DFT results

OH-terminated α-cristobalite SiO$_{2}$(101) with 4.9 single Si-OH groups per nm², gain peak (mostly the twist of CH2 bonded to C and O) in the infrared difference spectrum (after less before, reacting groups only, field normal to the surface, 20 cm-1 line width) of the step O-HfCl3* + glycol → O-HfCl2(OCH2CH2OH)* + HCl (earlier: HfCl4 binds at O-H and loses Cl as HCl), 1.6 nm² per periodic cell; r2SCAN+rVV10 (remark: such values missed their lab check in r2SCAN+rVV10; the product may have lower forms); vibrational frequency in the harmonic approximation: 1296 cm⁻¹
a-HfO$_{2}$ with 6.7 surface OH sites per nm², band of the bend of OH bonded to two Hf (the highest in wavenumber of 4 such; one mode per cell) at the reacting site after the step O-H* + MoO2Cl2 → O-MoO2Cl* + HCl, 1.2 nm² per periodic cell; DFT-PBEsol (remark: such values missed their lab check in r2SCAN+rVV10; one small patch, and a learned potential made the glass; the product may have lower forms); vibrational frequency in the harmonic approximation: 924 cm⁻¹
β-Si$_{3}$N$_{4}$(0001) covered with NH$_{2}$ (6.0 nm⁻²) and NH (6.0 nm⁻²), band of the C-H stretch of CH2 bonded to two C (the lower in wavenumber of 2 such; one mode per cell) at the reacting site after the step Ru(chd)(CO)3 → Ru(chd)(CO)2* + CO (chd = 1,3-cyclohexadiene), 1.5 nm² per periodic cell; r2SCAN+rVV10 (remark: such values missed their lab check in r2SCAN+rVV10; the product may have lower forms); vibrational frequency in the harmonic approximation: 2950 cm⁻¹; anharmonic wavenumber estimated from a Morse potential: 2812 cm⁻¹; harmonic frequency with H replaced by D: 2154 cm⁻¹
w-aluminium nitride, defect pair of a missing N atom and a H interstitial, charge -2, Cs symmetry, local vibrational mode: the 3rd highest of 3; PBEsol at r2SCAN's lattice; vibrational frequency in the harmonic approximation: 1131 cm⁻¹
bare Ru(0001), band of the antisymmetric Mo-F stretch of F bonded to Mo and Ru (mixed with the Ru-F stretch of F bonded to Mo and Ru; skeletal bend at Mo bonded to five F and three Ru; the lower in wavenumber of 2 such; one mode per cell) at the reacting site after the step MoF6 → MoF5* + F*, 1.0 nm² cell; DFT-PBEsol (remark: such values missed their lab check in r2SCAN+rVV10; the product may have lower forms); vibrational frequency in the harmonic approximation: 332 cm⁻¹
a-InGaZnO$_{4}$ with 6.9 surface OH sites per nm², band of the Mo-O stretch of O bonded to Mo (the higher in wavenumber of 2 such; one mode per cell) at the reacting site after the step O-H* + O-MoO2Cl* → (O)2MoO2* + HCl (earlier: MoO2Cl2 binds at O-H and loses Cl as HCl), 1.2 nm² per periodic cell; r2SCAN+rVV10 (remark: such values missed their lab check in r2SCAN+rVV10; one small patch, and a learned potential made the glass; the product may have lower forms); vibrational frequency in the harmonic approximation: 1003 cm⁻¹; harmonic frequency with H replaced by D: 1003 cm⁻¹
bare Mo(110), band of the antisymmetric N-H stretch of NH2 bonded to two Mo (2 modes per cell) at the reacting site after the step N2H4 → NH2* + NH2* (N2H4 dissociates at its N-N bond), 1.1 nm² cell; rev-vdW-DF2 (remark: such values missed their lab check in r2SCAN+rVV10; the product may have lower forms); intensity-weighted ⟨ν̃_harm⟩: 3384 cm⁻¹
bixbyite yttrium sesquioxide, defect pair of a Zr-on-Y substitution and interstitial O, charge -2, C1 symmetry, local vibrational mode: the highest of 2, mainly a stretch of Zr-O; RPBE at r2SCAN's lattice (remark: its lab check passed, but had no case like this); vibrational frequency in the harmonic approximation: 663 cm⁻¹
hydroxylated alpha-Al$_{2}$O$_{3}$ (0001) carrying 15.3 × 10¹⁴ bridging OH/cm², band of the umbrella of CH3 bonded to Al (2 modes per cell) at the reacting site after the step O-SiMe3* + AlMe3 → O-AlMe2* + SiMe4 (earlier: SiMe3(NMe2) binds at O-H and loses NMe2 as HNMe2), 1.4 nm² per periodic cell; r2SCAN+rVV10 (remark: such values missed their lab check in r2SCAN+rVV10; the product may have lower forms); intensity-weighted ⟨ν̃_harm⟩: 1214 cm⁻¹; harmonic frequency with H replaced by D: 948 cm⁻¹
(2×1) reconstruction of clean Si(001), band of the Ge-H stretch of GeH bonded to three Si (one mode per cell) at the reacting site after the step SnH4(g) → SnH3* + H* (at neighbouring atoms of two dimers in one row (bare Ge and bare Ge)), 2.4 nm² per periodic cell; DFT-PBEsol (remark: the product may have lower forms); vibrational frequency in the harmonic approximation: 1989 cm⁻¹